Calculated properties

## Mn at the Σ7 (321) symmetric tilt boundary with a [-111] tilt axis in fcc copper, substituted for Cu, areal solute concentration 1.05 atoms/nm²
r2SCAN + Landauer transport results
remark: this method missed its lab check on pure metals' clean boundaries; the functionals differ widely on the added resistance; what a magnetic solute adds depends strongly on the functional; may not be converged
specific resistance added to the clean boundary's: 0.005 fΩ m²
specific resistance: 0.161 fΩ m²
mean electron reflection probability: 15.6 %
Landauer conductance per area: 0.9663 ×10¹⁵ S/m²